First-principles data

With LAK on r2SCAN geometries, we obtain for the O atom (of those within 4 Å) whose 1s level changes most at an O vacancy (charge 0) in amorphous In-Ga-Zn oxide (In:Ga:Zn = 3:1:1) (remark: such values missed their lab check; a learned potential made the glass; some sites may ionize in a larger cell; some sites aren't minima in HSE06; some sites include a lasting rearrangement of the glass) an unsigned ¹⁷O QCC (C_Q), avg. of 31 sites of 3.35 MHz, a lowest absolute value of C_Q(¹⁷O) across 31 sites of 0.90 MHz, a highest absolute value of C_Q(¹⁷O) across 31 sites of 5.98 MHz, a 1σ scatter of absolute ¹⁷O C_Q values over 31 sites of 1.39 MHz, an absolute value of C_Q(¹⁷O), averaged over the 3 sites with 2 In + 1 Ga coordination of 4.19 MHz and a magnitude of the ¹⁷O quadrupole coupling constant C_Q (e²qQ/h), mean of 3 sites bonded to 2 In, 1 Ga and 1 Zn of 3.02 MHz.
Calculations on the O atom (of those within 4 Å) whose 1s level changes most at an O vacancy holding one H (charge -1; with two electrons trapped on metals) in a-GaZnO (Ga:Zn = 2:1) with r2SCAN (remark: such values missed their lab check; a learned potential made the glass; some sites may ionize in a larger cell; some sites include a lasting rearrangement of the glass) yield a size of the quadrupole coupling C_Q of ¹⁷O, mean over the 7 sites where it's bonded to 3 Ga of 5.24 MHz and an absolute value of C_Q(¹⁷O), averaged over the 4 sites with 1 Ga + 2 Zn coordination of 4.47 MHz.
Calculations on a hydroxyl's O at an O vacancy holding two H (charge +2) in a-Ga$_{2}$O$_{3}$ with LAK on r2SCAN geometries (remark: such values missed their lab check; a learned potential made the glass) yield an unsigned ¹⁷O QCC (C_Q), avg. of 8 sites of 5.97 MHz, a lowest absolute value of C_Q(¹⁷O) across 8 sites of 4.58 MHz, a highest absolute value of C_Q(¹⁷O) across 8 sites of 7.72 MHz and a 1σ scatter of absolute ¹⁷O C_Q values over 8 sites of 1.18 MHz.